Computed values

Compound, Symmetry, System, Theory, Remark, Result
coincidence interface of tetragonal MoSi2(110) with Ta-terminated WC-type TaN(0001), -, "4:9 surface unit cells, twist angle 0.1°, in-plane strain in TaN of 2.8% and 2.5%", r2SCAN, an idealized interface, shortest Mo-N distance across the interface 3.85 Å; shortest Mo-Ta distance across the interface 2.56 Å; shortest Si-N distance across the interface 3.72 Å; shortest Si-Ta distance across the interface 2.53 Å
Pt3I8, "P4_12_12, tetragonal", -, RPBE//rev-vdW-DF2, not checked against measurements, harmonic free energy of formation at 200 °C (from solid Pt and I2 gas at 1 bar) 0.158 eV/atom; harmonic free energy of formation at 300 °C (from solid Pt and I2 gas at 1 bar) 0.215 eV/atom; harmonic free energy of formation at 400 °C (from solid Pt and I2 gas at 1 bar) 0.271 eV/atom